{"formula": "BaIrCu2", "sg": "R-3m, No. 166", "xc": "r²SCAN", "mean interband ε2 from 800 to 2500 nm": 23}
{"formula": "C11H14ClNO3S", "sg": "P-1, No. 2", "xc": "r2SCAN+rVV10", "energy above hull [meV/atom]": 226, "cohesive energy [eV/atom]": 4.62, "density [g/cm³]": 1.48}
{"formula": "Mg2AlSi2", "sg": "P4/mbm, No. 127", "xc": "r²SCAN", "shear modulus [GPa]": 28.2, "Young's modulus [GPa]": 75.2, "Poisson ratio": 0.33, "density [g/cm³]": 2.45, "hydrostatic bulk modulus [GPa]": 72.7, "universal anisotropy index": 2.6}
{"formula": "Ba2AuSb", "sg": "P4/mmm", "xc": "HSE06", "theoretical band gap [eV]": 0.00}
{"formula": "La6Bi3SbAs2", "sg": "C2/m, No. 12", "xc": "r2SCAN+rVV10", "elastic constant (C11) [GPa]": 134, "elastic constant (C12) [GPa]": 20.2, "elastic constant (C13) [GPa]": 23.3, "elastic constant (C22) [GPa]": 102, "elastic constant (C23) [GPa]": 54.7, "elastic constant (C33) [GPa]": 99.1}
{"formula": "TiMnRuSn", "sg": "I-4m2, No. 119", "xc": "r²SCAN", "sizes of spin moments (with spin-orbit coupling, Mn) [μB]": 3.70}
{"formula": "CaPtBi", "sg": "P63mc, No. 186", "xc": "r²SCAN", "field gradient Vzz (Ca) [×10²¹ V/m²]": 1.43, "field gradient's asymmetry (Ca)": 0.00, "quadrupole coupling size (Ca) [MHz]": 1.41, "highest NQR line (Ca) [MHz]": 0.303, "field gradient Vzz (Bi) [×10²¹ V/m²]": 27.0, "field gradient's asymmetry (Bi)": 0.00}
{"formula": "PdAu", "sg": "P2/m", "xc": "r²SCAN", "theoretical band gap [eV]": 0.00}
{"formula": "TaPd2Cu", "sg": "Pmmn, No. 59", "xc": "r²SCAN", "states at the Fermi level per eV per atom of its element (Ta 5d)": 0.97, "states at the Fermi level per eV per atom of its element (Pd 4d)": 0.20, "states at the Fermi level per eV per atom of its element (Cu 3d)": 0.11}
{"formula": "Rb4TlLa3S8", "sg": "R-3m", "xc": "r2SCAN+rVV10", "mean Bader charge (Rb) [e]": 0.80, "mean Bader charge (Tl) [e]": 1.03, "mean Bader charge (La) [e]": 1.93, "mean Bader charge (S) [e]": -1.25}
{"formula": "CaPtAu2", "sg": "P4/mmm, No. 123", "xc": "r²SCAN", "field gradient Vzz (Ca) [×10²¹ V/m²]": 1.38, "field gradient's asymmetry (Ca)": 0.00, "quadrupole coupling size (Ca) [MHz]": 1.36, "highest NQR line (Ca) [MHz]": 0.291}
{"formula": "LiNbOsAl", "sg": "F-43m", "xc": "r²SCAN", "interband ε2 (0.5 eV)": 17, "interband ε2 (0.75 eV)": 20, "interband ε2 (1 eV)": 10, "interband ε2 (1.25 eV)": 11, "interband ε2 (1.5 eV)": 20, "interband ε2 (2 eV)": 17}
{"formula": "Mg4Ag2Ga5", "sg": "P2/m, No. 10", "xc": "r²SCAN", "remark": "metallic, and in good metals electrons carry most of the heat", "bulk over shear modulus": 2.61, "longitudinal sound speed [km/s]": 4.19, "transverse sound speed [km/s]": 2.11, "mean sound speed [km/s]": 2.36, "Debye temperature [K]": 267, "minimum lattice thermal conductivity [W/(m K)]": 0.68}
{"formula": "CdV2O4", "sg": "I41/a", "xc": "HSE06", "theoretical band gap [eV]": 2.79}
{"formula": "Pd3Bi2As2", "sg": "P21/c, No. 14", "xc": "r²SCAN", "states at the Fermi level per eV per atom of its element (Pd 4d)": 0.29, "states at the Fermi level per eV per atom of its element (Bi 6s)": 0.046, "states at the Fermi level per eV per atom of its element (Bi 6p)": 0.48, "states at the Fermi level per eV per atom of its element (As 4s)": 0.061, "states at the Fermi level per eV per atom of its element (As 4p)": 0.63}
{"formula": "BaGaGe", "sg": "P-6m2", "xc": "r²SCAN", "field gradient Vzz (Ba) [×10²¹ V/m²]": -0.09, "field gradient's asymmetry (Ba)": 0.00, "quadrupole coupling size (Ba) [MHz]": 0.532, "highest NQR line (Ba) [MHz]": 0.266, "field gradient Vzz (Ga) [×10²¹ V/m²]": -1.54, "field gradient's asymmetry (Ga)": 0.00}
{"formula": "Tl2ScGaCl6", "sg": "R-3, No. 148", "xc": "r2SCAN+rVV10", "distance to the next valence band [eV]": 0.85}
{"formula": "BaBiS2F", "sg": "P4/nmm, No. 129", "xc": "r2SCAN+rVV10", "field gradient Vzz (Ba) [×10²¹ V/m²]": 3.05, "field gradient's asymmetry (Ba)": 0.00, "quadrupole coupling size (Ba) [MHz]": 17.4, "highest NQR line (Ba) [MHz]": 8.71, "field gradient Vzz (Bi) [×10²¹ V/m²]": -67.7, "field gradient's asymmetry (Bi)": 0.00}
{"formula": "Hf2RhPd", "sg": "C2/m, No. 12", "xc": "r²SCAN", "reflectance (450 nm) [%]": 47, "reflectance (550 nm) [%]": 53, "reflectance (633 nm) [%]": 51, "reflectance (650 nm) [%]": 51}
{"formula": "TaRh8", "sg": "I4/mmm, No. 139", "xc": "r²SCAN", "permittivity at 633 nm (ε1)": -18, "permittivity at 633 nm (ε2)": 26}
{"formula": "CaPu(PO4)2", "sg": "C2/m, No. 12", "xc": "r²SCAN", "hole mass (along b) [m_e]": 5.5, "hole mass (at 18° from the normal to the bc plane) [m_e]": 7.8, "hole mass (at 18° from c) [m_e]": 17}
{"formula": "CaPtZn4", "sg": "F-43m, No. 216", "xc": "HSE06", "theoretical band gap [eV]": 0.14}
{"formula": "Ag2HgF6", "sg": "P-1, No. 2", "xc": "HSE06", "theoretical least direct gap [eV]": 2.74, "theoretical band gap with spin-orbit coupling [eV]": 2.56}
{"formula": "Ca2HgPb", "sg": "Fm-3m, No. 225", "xc": "r²SCAN", "mean Bader charge (Ca) [e]": 1.36, "mean Bader charge (Hg) [e]": -1.02, "mean Bader charge (Pb) [e]": -1.70}